DFT results

Crystal & Symmetry & Method & Heat of formation [eV atom⁻¹] \\
\hline
YMnCoGe$_{2}$ (yttrium manganese cobalt germanide) & I$\bar{4}$m2 & r2SCAN meta-GGA & -0.56 \\
At1 Fr3 O1 & P6$_{3}$/mmc & r²SCAN+rVV10 & -1.37 \\
Nb6VZn & I4/mmm & r2SCAN meta-GGA & 0.04 \\
Ca-Ru-Ag compound Ca$_{4}$RuAg & C2/c & r2SCAN meta-GGA & -0.04 \\
Ca$_{2}$Rh$_{4}$PtB$_{4}$ (calcium rhodium platinum boride) & Fmmm & r2SCAN meta-GGA & -0.73 \\
Ca1 I1 Se1 Tl1 & R3m & r²SCAN+rVV10 & -1.45 \\
C$_{2}$H$_{6}$NaO$_{3}$PSe & P2$_{1}$/c & r²SCAN+rVV10 & -0.88 \\
SrBe13 & Fm-3c & r2SCAN meta-GGA & -0.06 \\
Hf1 Li1 S4 Sb1 & Imma & r2SCAN meta-GGA & -1.23 \\
NpIn3 & Pm-3m & r2SCAN meta-GGA & -0.39 \\
Ni-Rh-Bi compound Ni$_{2}$RhBi$_{4}$ & C2/m & r2SCAN meta-GGA & -0.06 \\
Ca$_{2}$Ni$_{3}$Ge$_{5}$ (calcium nickel germanide) & Ibam & r2SCAN meta-GGA & -0.51 \\
Y$_{2}$Ti$_{4}$In$_{3}$C$_{3}$ (yttrium titanium indium carbide) & C2/c & r2SCAN meta-GGA & -0.74 \\
Ag3TiF8 & C222 & r2SCAN meta-GGA & -2.21 \\
PuMgNi2As2 & P-3m1 & r2SCAN meta-GGA & -0.74 \\
SrAg$_{2}$PbCl$_{6}$ (strontium silver lead chloride) & R$\bar{3}$ & r²SCAN+rVV10 & -1.51 \\
Pt4Au5 & I4/mmm & r2SCAN meta-GGA & 0.04 \\
V5Mo4 & I4/mmm & r2SCAN meta-GGA & -0.11 \\
Mg-Hf compound Mg$_{5}$Hf & P4/mmm & r2SCAN meta-GGA & 0.05 \\
Hf-Ni-Ga compound HfNiGa$_{4}$ & Cmcm & r2SCAN meta-GGA & -0.34 \\
Rh2CuInB & P4/mmm & r2SCAN meta-GGA & -0.32 \\
Mg-Ag-Au compound Mg$_{4}$Ag$_{3}$Au & R$\bar{3}$m & r2SCAN meta-GGA & -0.32 \\
Hf-Rh-Sn compound Hf$_{3}$Rh$_{2}$Sn$_{3}$ & P$\bar{6}$2m & r2SCAN meta-GGA & -0.61 \\
Sr-Ga compound SrGa & P$\bar{1}$ & r2SCAN meta-GGA & -0.47 \\
TlAgCa$_{2}$Br$_{6}$ (thallium silver calcium bromide) & R3 & r²SCAN+rVV10 & -1.62 \\
Nd7Co6Al7 & P4/mbm & r2SCAN meta-GGA & -0.31 \\
Ba2 F1 O3 Sc1 & P4/nmm & r2SCAN meta-GGA & -3.55 \\
Br12 Ca7 Te1 & R$\bar{3}$ & r²SCAN+rVV10 & -2.23 \\
Fe$_{9}$Ti$_{7}$O$_{24}$ (iron titanium oxide) & P1 & r²SCAN+U & -2.47 \\
La3Pd8In & R3m & r2SCAN meta-GGA & -0.77 \\
KCuIrBr$_{6}$ (potassium copper iridium bromide) & C2 & r²SCAN+rVV10 & -0.70 \\
GdAgSi (gadolinium silver silicide) & P$\bar{6}$2m & r2SCAN meta-GGA & -0.59 \\